Simulation summary

crystal & symmetry & theory & net magnetic moment [μB/atom] \\
\hline
NbLa2O5 & No. 14 & DFT (r2SCAN) & 0.0 \\